Q: What does harmonic transition-state theory on RPBE//rev-vdW-DF2 give for the elementary step SiH2Cl2* + * → SiHCl2* + H* on Mo(111) (remark: it probably has a faster way to split)?
A: The log10 of the forward rate constant in s⁻¹ at 200 °C is 12.6, the log10 of the forward rate constant in s⁻¹ at 300 °C is 12.7, the log10 of the forward rate constant in s⁻¹ at 400 °C is 12.8, the log10 of the reverse rate constant in s⁻¹ at 300 °C, per site at unit coverages is 5.5 and the common logarithm of the reaction probability per molecule striking the surface from the gas at 300 °C is 0.0.